- monoclinic HfO2, yttrium–hydrogen complex (Y(Hf)–H(i)), charge -1, spin 1/2, about C1 symmetry, nucleus: Hf with 7 O at 2.07 to 2.25 Å, 3.19 Å from the atom with the most spin: PBEsol on HSE06 geometries (remark: hardly checked against measurements for such a metal; this charge is never the stable one; the orbital term is left out, and may be large; the isotropic part lacks core polarization) A_iso(¹⁷⁷Hf) -10.6 MHz, axial part (A∥ − A_iso)/2 of the ¹⁷⁷Hf hyperfine tensor 5.52 MHz